Calculated properties

## Ag₃Al₃Cu [R3, no. 146]
r2SCAN+SOC results
mean density of states in a window of roughly ±0.4 eV centred on EF: 0.279 states/eV per atom
alloy formation enthalpy from the R3 parent compounds Ag₄Al₃ and Cu₄Al₃: 21.03 meV atom⁻¹

## In₂Ir₃Zr₂ [R3̄m, no. 166], Pt-for-Ir substitution (PtIr) (11-fold site), doped with 16.7% platinum
GGA-PBEsol results
mean density of states in a window of roughly ±0.4 eV centred on EF: 0.392 states/eV per atom

## CuIr₂Nb [I4/mmm, no. 139], Fe-for-Cu substitution (FeCu), doped with 12.5% iron
HISS results
mean density of states in a window of roughly ±0.4 eV centred on EF: 0.344 states/eV per atom
spin polarization P close to the Fermi level: -1.34 %
net spin magnetization integrated over the cell: 3.784 Bohr magnetons
maximum local spin moment: 3.494 Bohr magnetons

## Ag4Al3GaTe8 [Cm]
r²SCAN results
mean density of states in a window of roughly ±0.4 eV centred on EF: 0.066 states/eV per atom
alloy formation enthalpy from the Pmn21 parent compounds AgAlTe₂ and AgGaTe₂: 0.044 meV atom⁻¹

## Ba₃BiO₉Ru₂ [P3̄m1, no. 164]
r²SCAN results
mean density of states in a window of roughly ±0.4 eV centred on EF: 0.570 states/eV per atom

## Ag₄Au₄GaSn [C2, no. 5]
GGA-PBEsol results
mean density of states in a window of roughly ±0.4 eV centred on EF: 0.283 states/eV per atom
alloy formation enthalpy from the C2/c parent compounds Au₂Ag₂Ga and Au₂Ag₂Sn: 6.709 meV atom⁻¹

## TiSnSSe3 [P3m1]
rVV10 results
mean density of states in a window of roughly ±0.4 eV centred on EF: 0.302 states/eV per atom

## delta3-MoN, Ag-for-Mo substitution (AgMo) (site 1 of 2), 1 of 16 replaced
DFT-LDA results
mean density of states in a window of roughly ±0.4 eV centred on EF: 0.418 states/eV per atom

## HfPt8 [I4/mmm], neutral Pt vacancy (next to 1 Hf and 11 Pt), 27-atom cell
HISS results
mean density of states in a window of roughly ±0.4 eV centred on EF: 0.577 states/eV per atom

## Ga₃Pd₄Sn [R3, no. 146]
r²SCAN results
mean density of states in a window of roughly ±0.4 eV centred on EF: 0.202 states/eV per atom

## B2 FeSi, Ta-for-Fe substitution (TaFe), 1 of 16 replaced
optB88-vdW results
mean density of states in a window of roughly ±0.4 eV centred on EF: 0.443 states/eV per atom

## Ag₂Ga₃Sn₃ [C222, no. 21]
GGA-PBEsol results
mean density of states in a window of roughly ±0.4 eV centred on EF: 0.383 states/eV per atom

## C15 Mo₂Zr, Nb-for-Zr substitution (NbZr), 1 of 8 replaced
N12-SX results
mean density of states in a window of roughly ±0.4 eV centred on EF: 0.361 states/eV per atom

## Cu₂Pt₇ [P3̄1m, no. 162], Au-for-Cu substitution (AuCu), 1 of 6 replaced
HISS results
mean density of states in a window of roughly ±0.4 eV centred on EF: 0.630 states/eV per atom

## Y8GeTe3Se3 [R-3m]
r²SCAN results
mean density of states in a window of roughly ±0.4 eV centred on EF: 0.429 states/eV per atom

## In7AsSb6 [R3m]
HISS results
mean density of states in a window of roughly ±0.4 eV centred on EF: 0.044 states/eV per atom

## CrO₂ [Pnma, no. 62]
GGA-PBEsol results
mean density of states in a window of roughly ±0.4 eV centred on EF: 0.394 states/eV per atom
spin polarization P close to the Fermi level: 99.84 %
maximum local spin moment: 2.054 Bohr magnetons

## As₂Hf₅P₂Zr [Amm2, no. 38]
r2SCAN+D3(BJ)+SOC results
mean density of states in a window of roughly ±0.4 eV centred on EF: 0.475 states/eV per atom

## B₂CrMo₂Ni [Pnc2, no. 30]
HSE results
mean density of states in a window of roughly ±0.4 eV centred on EF: 0.422 states/eV per atom

## AgAl₄Co₃ [Im3̄m, no. 229]
GGA-PBEsol results
mean density of states in a window of roughly ±0.4 eV centred on EF: 0.510 states/eV per atom
spin polarization P close to the Fermi level: 8.44 %
maximum local spin moment: 0.449 Bohr magnetons

## BiPd₁₂Zn₃ [P4/mmm, no. 123]
r2SCAN+SOC results
mean density of states in a window of roughly ±0.4 eV centred on EF: 0.731 states/eV per atom

## Ca₂Cu₃Ge [P6₃/mmc, no. 194], Sn-for-Ge substitution (SnGe), 1 of 6 replaced
GGA-PBEsol results
mean density of states in a window of roughly ±0.4 eV centred on EF: 0.409 states/eV per atom

## Au5Ag [P4/mmm], Pt substituting for Ag, 1 in 4
GGA-PBEsol results
mean density of states in a window of roughly ±0.4 eV centred on EF: 0.308 states/eV per atom

## GeHg₄Sn₃Sr₆ [C2, no. 5]
DFT-LDA results
mean density of states in a window of roughly ±0.4 eV centred on EF: 0.528 states/eV per atom

## Ga₈RhSc₂ [Cmmm, no. 65], Ta-for-Sc substitution (TaSc), 1 of 6 replaced
DFT-LDA results
mean density of states in a window of roughly ±0.4 eV centred on EF: 0.339 states/eV per atom

## Co₂HfZnZr [Imm2, no. 44]
WC results
mean density of states in a window of roughly ±0.4 eV centred on EF: 0.873 states/eV per atom

## C₃Ge₅Si₅Sn₃ [Pm, no. 6], Bi-for-Ge substitution (BiGe) (site 1 of 5), 1 of 10 replaced
r²SCAN results
mean density of states in a window of roughly ±0.4 eV centred on EF: 0.135 states/eV per atom

## OSe₂VY [C2/m, no. 12], Ba-for-Y substitution (Ba_Y), 1 of 6 replaced
GGA-PBEsol results
mean density of states in a window of roughly ±0.4 eV centred on EF: 0.552 states/eV per atom
spin polarization P close to the Fermi level: 89.87 %
net spin magnetization integrated over the cell: 11.21 Bohr magnetons
maximum local spin moment: 1.870 Bohr magnetons

## Mn5Si3-type Si₃Zr₅, In-for-Zr substitution (InZr) (15-fold site), 1 of 20 replaced
optB88-vdW results
mean density of states in a window of roughly ±0.4 eV centred on EF: 0.566 states/eV per atom

## WTiMo2Se8 [Imm2]
GFN1-xTB (tight binding) results
mean density of states in a window of roughly ±0.4 eV centred on EF: 0.396 states/eV per atom

## Ca3Cu4 [R-3], neutral N interstitial, 28-atom cell
r²SCAN results
mean density of states in a window of roughly ±0.4 eV centred on EF: 0.425 states/eV per atom

## AgGa₇ [Fm3̄m, no. 225], Ge-for-Ga substitution (GeGa) (next to 12 Ga), 1 of 28 replaced
rev-vdW-DF2 results
remark: doubtful
mean density of states in a window of roughly ±0.4 eV centred on EF: 0.427 states/eV per atom